Calculated properties

Compound; Symmetry; Case; Method; Remark; Result
low-cristobalite SiO2(101) with 4.9 single silanol groups per square nanometre; -; "reaction O-SiMe3* + SiH2Cl2 → O-SiH2Cl* + SiMe3Cl (inhibitor's displacement; following O-H* + SiMe3(NMe2) → O-SiMe3* + HNMe2; the grafted Si is bonded to one O of the surface), 1.63 nm² cell"; transition-state theory on HSE06-D3(BJ)//r2SCAN+rVV10; not checked against measurements; "log10 of the rate of crossing the barrier in s⁻¹ (from the gas at 1 Torr, per free site, 100 °C) -25.5; log10 of the rate of crossing the barrier in s⁻¹ (from the gas at 1 Torr, per free site, 200 °C) -20.2; log10 of the rate of crossing the barrier in s⁻¹ (from the gas at 1 Torr, per free site, 300 °C) -16.8; log10 of the rate of crossing the barrier in s⁻¹ (from the gas at 1 Torr, per free site, 400 °C) -14.3; log10 of the rate constant of crossing the barrier in s⁻¹ (from the adsorbed state, 100 °C) -20.5; log10 of the rate constant of crossing the barrier in s⁻¹ (from the adsorbed state, 200 °C) -13.9"
a shorted capacitor of polar (Pca21) Hf0.5Zr0.5O2 (001) between Mo(110) electrodes; -; 8 cation planes thick, ordered alloy, bcc Mo strained to fit the film, abrupt single-domain model, polarization counted from cubic fluorite, with 1/2 O added for each outermost cation at its top interface, polarized toward the top interface; TASK on r2SCAN+rVV10 geometries; not checked against measurements; out-of-plane electric field in the film (negative if it opposes the polarization) -0.5 MV/cm
Si(111), with one H on each top Si atom; -; etch step (*Si)SiH2Cl + H(g) → *Si• + SiH3Cl(g) (H• breaking the last Si-Si back bond), 1.15 nm² cell; RPBE//r2SCAN+rVV10; not checked against measurements; "adsorption energy before reaction (negative if bound) 0.04 eV; reaction energy (from the separated reactants to the separated products) -1.36 eV; reaction energy (from the separated reactants to the adsorbed products, before desorption) -1.23 eV; desorption energy of the gaseous product -0.13 eV"
wurtzite GaN; P63mc; interstitial Ti, charge +3, spin 1/2, about Cs symmetry, nucleus: Ti with 6 N at 1.83 to 2.68 Å and 5 Ga at 2.46 to 2.58 Å, part of the defect and with the most spin; DFT-HSE06; "transition-metal guests' couplings missed their lab check; much of the isotropic part may be the PAW potential's error; the orbital term is left out, and may be large"; "principal ⁴⁷Ti hyperfine value (smallest in size) 23.4 MHz; principal ⁴⁷Ti hyperfine value (middle in size) 27.2 MHz; principal ⁴⁷Ti hyperfine value (largest in size) 69.5 MHz; core-polarization part of the isotropic ⁴⁷Ti hyperfine coupling 52.2 MHz"
cyclo-CH2CH2CH2CH2CH2CH2CHCH adsorption structure on Ru(0001); -; -; r2SCAN+rVV10//rev-vdW-DF2; the same calculation in rev-vdW-DF2 missed its lab check on binding energies; "harmonic free energy of adsorption at 10 Pa (200 °C) -0.93 eV; harmonic free energy of adsorption at 10 Pa (300 °C) -0.64 eV; harmonic free energy of adsorption at 10 Pa (400 °C) -0.36 eV"
Ni5Al3; Cmmm; off-center O on Al's site, the 2b Al site, with the a axis shorter than b; DFT-PBEsol; not checked against measurements; "formation energy relative to that of O's most stable site (extreme Ni-rich limit, where a native defect costs no energy) 1.07 eV; formation energy relative to that of O's most stable site (extreme Al-rich limit, where a native defect costs no energy) 1.99 eV; formation energy relative to that of O's most stable site (chemical potentials midway between their two extremes) 1.53 eV"
3-layer stack of InSe in AbbA CaaC AccA stacking; -; sites lettered from the bottom, anions in capitals; r2SCAN+rVV10; -; lattice constant (fixed at the lone layer's) 4.005 Å
In-Ga-Zn oxide (amorphous, 3:1:2 metal atomic ratio); -; "In atom (neighbours O at 2.11, 2.11, 2.14, 2.17 and 2.19 Å; H at 2.40 Å; nearest metal In at 3.16 Å; 2.4 Å from the defect) at interstitial H (charge 0; as H on metal; nearest metals In at 2.4 Å, Zn at 2.7 Å, Zn at 2.8 Å, Zn at 3.0 Å and In at 3.1 Å)"; HSE06 on r2SCAN geometries; "a learned potential made the glass; the structure isn't a minimum in HSE06; this form is never the stable one in HSE06"; "net s spin on the atom (in its PAW sphere) -0.007 electrons; net p spin on the atom (in its PAW sphere) -0.004 electrons; net d spin on the atom (in its PAW sphere) 0.005 electrons"